Calculated properties

adsorbate-free Ru(0001), reaction MoO2Cl* → MoO2* + Cl* (further dissociation; following MoO2Cl2 → MoO2Cl* + Cl*; the grafted Mo is bonded to three Ru of the surface), 1.01 nm² cell by RPBE//r²SCAN+rVV10 (remark: not checked against measurements) => reaction energy 0.68 eV, reaction energy (to the product, at the best site found) 0.32 eV
the gas-phase reaction Si(CH3)3(OCH3) + SiH(NH2)3 → SiH(CH3)3 + Si(NH2)3(OCH3), second reactant: a molecular model of a hydride on nitride; surface modeled: silicon nitride by r²SCAN-D4//ωB97X-D3(BJ) (remark: not checked against measurements) => activation enthalpy at 298 K (from separated reactants, singlet path) 100.1 kJ/mol
tetragonal BaTiO3 (P4mm), interstitial C by HSE (remark: the perfect host is probably unstable at 0 K; this charge state isn't settled) => distance from the C atom to its nearest neighbour, O (charge +4) 1.28 Å, distance from the C atom to its nearest neighbour, O (charge +2) 1.37 Å, distance from the C atom to its nearest neighbour, O (charge -1) 1.31 Å, distance from the C atom to its nearest neighbour, O (charge -2) 1.34 Å
substitutional Ta at the Ti site 1.8 Å below the Si-terminated C54-TiSi2(111) surface, axes a < b < c by rev-vdW-DF2 (remark: this method missed its lab check on pure metals; the clean surface is partly reconstructed) => substitution energy (Ta taken from solid Ta, Ti returned to solid Ti) 0.46 eV, segregation energy (from the like site 4.7 Å deep, negative if this site is favored) 0.15 eV
tetragonal (P42/nmc) HfO2 with Al on 6.25% of the cation sites and P on 6.25% of the cation sites, stress-free, one quasi-random Hf28Al2P2O64 cell by HSE (remark: the same calculation in r2SCAN+rVV10 missed its lab check; the tetragonal cell is distorted, and is tetragonal only on average) => mean static permittivity (at fixed strain) 26.6, lowest principal static permittivity (at fixed strain) 19.4, middle principal static permittivity (at fixed strain) 27.6, highest principal static permittivity (at fixed strain) 32.9
polar orthorhombic (Pca21) ZrO2 with Yb on 12.5% of the cation sites and compensating vacancies on 3.12% of the O sites, stress-free, one quasi-random Zr28Yb4O62 cell, single domain, axis 1 the long one and 3 along the polarization as counted from fluorite by r²SCAN+rVV10 (remark: not checked against measurements) => elastic constant C11 326 GPa, elastic constant C22 387 GPa, elastic constant C33 376 GPa, elastic constant C23 133 GPa, elastic constant C13 101 GPa, elastic constant C12 139 GPa
the gas-phase dissociative electron attachment e⁻ + Al(nBu)Cl2 → Al(nBu)Cl + Cl⁻ by B2GP-PLYP-D3(BJ)//ωB97X-D3(BJ) (remark: not checked against measurements) => thermochemical threshold energy at 0 K 1.56 eV
Ga and Gd co-doped wurtzite AlN (8.33% and 8.33% of cation sites, respectively), stress-free, one quasi-random Al40Ga4Gd4N48 cell by GGA-PBEsol (remark: the same calculation in HSE06 missed its lab check; 4f levels left out) => theoretical band gap (counting any defect levels) 3.11 eV